Simulation summary

La₂CuZrO₆ (space group P2₁/c, no. 14) by r²SCAN → density 6.54 g/cm³, energy above competing phases 33 meV/atom, cohesive energy 6.59 eV/atom
U₂Fe₂Sn (space group P4/mbm, no. 127), NSP calculation by r²SCAN → density 13.45 g/cm³, cohesive energy 4.60 eV/atom, states at Fermi level 0.355 per eV per atom
RbNaMn₂P₂ (space group P4mm, no. 99) by r²SCAN → density 3.36 g/cm³, energy above competing phases 15 meV/atom, cohesive energy 3.17 eV/atom
BiRhTe (space group Pmn2₁, no. 31) by r²SCAN → density 9.93 g/cm³, energy above competing phases -73 meV/atom, cohesive energy 3.75 eV/atom, states at Fermi level 0.222 per eV per atom [experiment: BiRhTe (pyrite type): density 10.61 g/cm³ (298 K, X-ray density)]
LiTaPd₂ (space group C2/m, no. 12), NSP calculation by r²SCAN → density 10.78 g/cm³, cohesive energy 4.71 eV/atom, states at Fermi level 0.521 per eV per atom
cesium chromium triiodide (CsCrI₃) (space group P6₃/mmc, no. 194) by r²SCAN → density 4.79 g/cm³, energy above competing phases 7 meV/atom, cohesive energy 2.68 eV/atom, states at Fermi level 0.14 per eV per atom
NaLiCO3 (space group P1) by r²SCAN → density 2.33 g/cm³, energy above competing phases -4 meV/atom, cohesive energy 5.09 eV/atom
Li2SiO3 (space group C2/m) by r²SCAN → density 3.33 g/cm³, cohesive energy 5.38 eV/atom [experiment: Li2SiO3 (Cmc21): density 2.52 g/cm³]